DFT results

1. gas-phase dissociative electron attachment e⁻ + SbH2(NHtBu) → SbH2⁻ + NHtBu: B2GP-PLYP-D3(BJ)//ωB97X-D3(BJ) (remark: not checked against measurements) 0 K thermochemical limit for the reaction 1.10 eV
2. 4H-SiC (P63mc), Ti on Si's site next to interstitial C, 4H polytype, charge +1, spin 1/2, on the quasi-cubic site of Si, about Cs symmetry, nucleus: Si with 4 C at 1.84 to 1.89 Å, 3.26 Å from the atom with the most spin, mean of 2 alike: r2SCAN on HSE06 geometries (remark: this charge is never the stable one; the isotropic part lacks core polarization) Si-29 contact hyperfine constant -8.59 MHz, axial spin-dipolar term b of the ²⁹Si A-tensor (A∥ = a_iso + 2b) -0.74 MHz
3. Al (No. 225), Cd_{Al}: PBEsol on r2SCAN geometries (remark: not checked against measurements) E_sol(Cd) vs. bulk Cd 0.51 eV
4. (101) surface of α-cristobalite SiO2 with 4.9 F/nm², ligand transfer F* + BI3 → I* + BFI2, which hands I to a top Si atom (originally bonded to 3 O and 1 F), 1.63 nm² cell: r2SCAN+rVV10 (remark: this method missed its lab check on barriers) ΔE‡ relative to the adsorbed state 1.47 eV, ETS relative to the separated reactants 1.05 eV, reverse activation barrier relative to the adsorbed products 1.49 eV, overall activation barrier including product desorption (maximum energy increase from any state to a subsequent one) 1.47 eV